DFT results

As measured, CdCu2S4Sn (I-42m) has a band gap of 1.24 eV (stannite, 300 K, direct, average or recommended value). With evGW0@r2SCAN, we obtain for stannite CdCu2S4Sn in I-42m a calculated band-gap energy of 0.39 eV.
Calculations on CdSe2Te3Zn4 in R3m (ε_[1-100] = +1%, uniaxial) with DFT (LDA) (remark: doubtful: the gap is so narrow that the bands may be crossed or inverted) yield a calculated band-gap energy of 0.02 eV.
Calculations on HfN4Zr3 in Pmmm with LDA (VWN) yield a calculated band-gap energy of 0.00 eV.
Calculations on Cd4SSe2Te in Pm with HISS yield a calculated band-gap energy of 1.53 eV.
With WC, we obtain for Pt2Se6Sn in P-3m1 (at 8 gigapascals) a calculated band-gap energy of 0.00 eV.
With PBEsol+D3, we obtain for Al5AsP4 in I-4m2 (at 4 gigapascals) a calculated band-gap energy of 1.30 eV.
Calculations on InSbSn in P3m1 with hybrid DFT (HSE06) yield a calculated band-gap energy of 0.00 eV.
With PBEsol+D3(BJ), we obtain for CCsFO3Sr in P-6m2 (+1.5% biaxial (11-20) strain at constant perpendicular cell length) a calculated band-gap energy of 4.37 eV.
With HSE06+D3(BJ), we obtain for S4SnTi in P3m1 (biaxially strained by -3% in the (0001) plane) a calculated band-gap energy of 0.88 eV.
With mBEEF, we obtain for InTeZr in P4/nmm a calculated band-gap energy of 0.00 eV.
With vdW-DF-cx, we obtain for Hf5Pd3 in P4/mmm a calculated band-gap energy of 0.00 eV.
Calculations on SnTe4Zn3 in P-43m with rev-vdW-DF2 yield a calculated band-gap energy of 0.00 eV.
Calculations on AlFeHfMo in P4mm with DFT (PBEsol) yield a calculated band-gap energy of 0.00 eV.
With r2SCAN+rVV10, we obtain for Mn3Nb2V in P4/mmm (biaxially strained by +1% in the (110) plane) a calculated band-gap energy of 0.00 eV.
Calculations on CuNiScY in F-43m (fixed YScIrNi cell) with hybrid DFT (HSE06) yield a calculated band-gap energy of 0.00 eV.
In the lab, P2SnZn (I-42d) shows a band gap of 1.66 eV (298 K, direct). With DFT (r2SCAN), we obtain for chalcopyrite P2SnZn in I-42d a calculated band-gap energy of 1.25 eV.